compound  space group  case  functional  remark  result
ordered Hf<sub>0.5</sub>Ti<sub>0.5</sub>SeTe  P2/m  -  r²SCAN+rVV10  -  DOS near E<sub>F</sub> (about ±0.4 eV) 0.266 states/eV per atom
Ir1 Zr2  I4/mcm  vanadium dopant on a Zr site, 1 in 16  PBE  -  DOS near E<sub>F</sub> (about ±0.4 eV) 1.126 states/eV per atom
Zr<sub>2</sub>AlC MAX phase  -  -  PBEsol  -  DOS near E<sub>F</sub> (about ±0.4 eV) 0.406 states/eV per atom
HfMoC  Pnma  neutral Hf interstitial, 24-atom cell  vdW-DF2  -  DOS near E<sub>F</sub> (about ±0.4 eV) 0.490 states/eV per atom
Al7 Co1 Ti4  Pmmm  Zn dopant on an Al site (site 2 of 5), 7.14% Zn  PBE  not the ground state  DOS near E<sub>F</sub> (about ±0.4 eV) 0.673 states/eV per atom; spin polarization around the Fermi energy -9.40 %; total magnetization of the cell 2.483 Bohr magnetons; largest single-site spin moment (m<sub>max</sub>) 0.973 Bohr magnetons
FeCoPd4  Cm  -  r2SCAN  -  DOS near E<sub>F</sub> (about ±0.4 eV) 0.697 states/eV per atom; spin polarization around the Fermi energy -63.09 %; largest single-site spin moment (m<sub>max</sub>) 3.326 Bohr magnetons
C14 HfCr<sub>2</sub>  -  neutral Cr vacancy defect (site 1 of 2), 36-atom cell  r2SCAN  -  DOS near E<sub>F</sub> (about ±0.4 eV) 0.905 states/eV per atom
ordered Hf<sub>0.4</sub>Ti<sub>0.6</sub>N  I4/mmm  neutral N vacancy defect (next to 5 Hf and 1 Ti), 50-atom cell  r2SCAN  -  DOS near E<sub>F</sub> (about ±0.4 eV) 0.392 states/eV per atom
As1 Ga3 Sb2  P3m1  Ge dopant on a Sb site (site 2 of 2), 25% Ge  LDA  doubtful  DOS near E<sub>F</sub> (about ±0.4 eV) 0.217 states/eV per atom
Be3 Cu1 O4  Amm2  Cl dopant on an O site (next to 4 Be), 1 in 16  PBE  doubtful  DOS near E<sub>F</sub> (about ±0.4 eV) 0.223 states/eV per atom; spin polarization around the Fermi energy -53.65 %
Fe2 K1 S3  Cmcm  -  r2SCAN  doubtful  DOS near E<sub>F</sub> (about ±0.4 eV) 0.578 states/eV per atom
LiGaTe<sub>2</sub> (lithium gallium telluride)  R3m  -  PBEsol  -  DOS near E<sub>F</sub> (about ±0.4 eV) 0.102 states/eV per atom
hexagonal hafnium diboride  -  Se dopant on a B site, 1 in 16  LAK  -  DOS near E<sub>F</sub> (about ±0.4 eV) 0.229 states/eV per atom
C1 Fe4  Pm-3m  O dopant on a C site, 25% O  LDA  doubtful  DOS near E<sub>F</sub> (about ±0.4 eV) 1.307 states/eV per atom; spin polarization around the Fermi energy 20.60 %; total magnetization of the cell 22.84 Bohr magnetons
LaS (lanthanum monosulfide)  Immm  -  AM05  -  DOS near E<sub>F</sub> (about ±0.4 eV) 0.534 states/eV per atom
RuPtO4  Cmmm  neutral Pt vacancy, 24-atom cell  PBEsol  -  DOS near E<sub>F</sub> (about ±0.4 eV) 0.548 states/eV per atom